DFT results

Formula & Case & Method & Remark & Result \\
\hline
gaseous IrI⁺ & quartet, cation of: iridium monoiodide & ωB97X-D3(BJ) & the ion may have a lower form & Ir-I distance 2.370 Å \\
gaseous IrI4⁺ & singlet, cation of: iridium tetraiodide & ωB97X-D3(BJ) & - & Ir-I distance (center to ligand) 2.445 Å; smallest I-Ir-I angle 109 degrees; largest I-Ir-I angle 110 degrees \\